{"formula": "non-crystalline Ga₂O₃", "case": "Ga atom (neighbours O at 1.85, 1.85, 1.88 and 1.89 Å; nearest metal Ga at 2.97 Å; 5.01 Å from the defect) at an O vacancy holding one H (charge 0; as H on metal; the missing O was bonded to 3 Ga; nearest metals Ga at 1.7 Å, Ga at 1.9 Å, Ga at 2.5 Å, Ga at 3.3 Å and Ga at 3.3 Å)", "xc": "LAK on r²SCAN geometries", "remark": "not checked against measurements; a learned potential made the glass; the isotropic part lacks core polarization; this form is never the stable one in HSE06", "isotropic hyperfine coupling a_iso of gallium-69 [MHz]": 108, "smallest-magnitude ⁶⁹Ga A-tensor principal value [MHz]": 104, "intermediate-magnitude ⁶⁹Ga A-tensor principal component [MHz]": 105, "largest-magnitude principal value of the ⁶⁹Ga hyperfine tensor [MHz]": 116}
{"formula": "amorphous Ga-Zn oxide (Ga:Zn = 5:1)", "case": "Ga atom (neighbours O at 1.84, 1.86 and 1.89 Å; nearest metal Ga at 2.96 Å; 1.66 Å from the defect) with the most spin in its sphere at an O vacancy (charge +1; the missing O was bonded to 3 Ga; nearest metals Ga at 1.7 Å, Ga at 1.9 Å, Ga at 2.1 Å, Ga at 2.8 Å and Zn at 3.1 Å)", "xc": "LAK on r²SCAN geometries", "remark": "not checked against measurements; a learned potential made the glass; the isotropic part lacks core polarization; this form is never the stable one in HSE06", "isotropic hyperfine coupling a_iso of gallium-69 [MHz]": 1865, "smallest-magnitude ⁶⁹Ga A-tensor principal value [MHz]": 1792, "intermediate-magnitude ⁶⁹Ga A-tensor principal component [MHz]": 1793, "largest-magnitude principal value of the ⁶⁹Ga hyperfine tensor [MHz]": 2008}
{"formula": "amorphous In-Ga-Zn oxide (In:Ga:Zn = 1:3:2)", "case": "Ga atom (neighbours O at 1.78, 1.80 and 1.86 Å; nearest metal Ga at 2.97 Å; 1.76 Å from the defect) at an O vacancy (charge +1; the missing O was bonded to 1 In and 3 Ga; nearest metals Ga at 1.6 Å, Ga at 1.8 Å, Ga at 2.3 Å, In at 2.4 Å and Ga at 3.2 Å)", "xc": "LAK on r²SCAN geometries", "remark": "not checked against measurements; a learned potential made the glass; the isotropic part lacks core polarization; this form is never the stable one in HSE06", "isotropic hyperfine coupling a_iso of gallium-69 [MHz]": 565, "smallest-magnitude ⁶⁹Ga A-tensor principal value [MHz]": 511, "intermediate-magnitude ⁶⁹Ga A-tensor principal component [MHz]": 512, "largest-magnitude principal value of the ⁶⁹Ga hyperfine tensor [MHz]": 671}
{"formula": "amorphous InGaZnO4", "case": "Ga atom (neighbours O at 1.83, 1.85, 1.86 and 1.87 Å; nearest metal Zn at 3.08 Å; 2.39 Å from the defect) at interstitial H (charge 0; as H on metal; nearest metals Zn at 1.7 Å, Ga at 2.4 Å, In at 2.7 Å, Zn at 2.8 Å and Ga at 2.9 Å)", "xc": "HSE06 on r²SCAN geometries", "remark": "a learned potential made the glass; the structure isn't a minimum in HSE06; this method's Ga and In couplings were 30 to 70% too small in two measured radicals; the isotropic part lacks core polarization; this form is never the stable one in HSE06", "isotropic hyperfine coupling a_iso of gallium-69 [MHz]": -40.1, "smallest-magnitude ⁶⁹Ga A-tensor principal value [MHz]": -39.4, "intermediate-magnitude ⁶⁹Ga A-tensor principal component [MHz]": -39.6, "largest-magnitude principal value of the ⁶⁹Ga hyperfine tensor [MHz]": -41.5}